Simulation summary

At the r2SCAN level, Y₃GeS₂ in Immm shows an average imaginary part of the interband relative permittivity (800–2500 nm) of 4.2.
According to r2SCAN, AlNiDy in P6̄2m has an average imaginary part of the interband relative permittivity (800–2500 nm) of 35.
According to r2SCAN, AlRuHf in P6̄2m has an average imaginary part of the interband relative permittivity (800–2500 nm) of 32.
According to r²SCAN+rVV10, Y8Sb3PTe4 in R-3m has an average imaginary part of the interband relative permittivity (800–2500 nm) of 6.0.
According to r2SCAN, In₂₀Ni₁₁Y₄ in C2/m has an average imaginary part of the interband relative permittivity (800–2500 nm) of 38.
At the r²SCAN+rVV10 level, Hf₄Te₅S in C2/m shows an average imaginary part of the interband relative permittivity (800–2500 nm) of 8.8.
According to r2SCAN, Al₂Au₇Ag₂ in Imm2 has an average imaginary part of the interband relative permittivity (800–2500 nm) of 55.
At the r2SCAN level, RuTaZr in Cmcm shows an average imaginary part of the interband relative permittivity (800–2500 nm) of 32.